1. KNa2Ag2F5 (space group No. 160): r²SCAN+U atomic volume 14.2 A^3/atom
2. Sm2MnRu2RhSi4 (space group No. 21): r2SCAN calculated density 7.66 g/cm^3, signed distance to the hull of all other phases (positive above) 14 meV atom⁻¹, N(EF) 0.34 per eV per atom
3. HfB4 (space group No. 127): PBE net spin moment 0.00 μB per atom
4. MgRhBi (space group No. 62): r2SCAN calculated density 9.42 g/cm^3, cohesive energy of the solid 3.44 eV per atom, N(EF) 0.42 per eV per atom
5. PbVO4 (space group No. 88): r²SCAN+U ΔEf -1.85 eV per atom
6. MnFeSiN3 (space group No. 9): r2SCAN net spin moment 0.00 μB per atom
7. NaBiSeS (space group No. 9): HSE06+D3 computed minimum direct band gap 1.27 eV, calculated density 5.98 g/cm^3
8. RbMgFeF6 (space group No. 74): r²SCAN+U calculated density 3.41 g/cm^3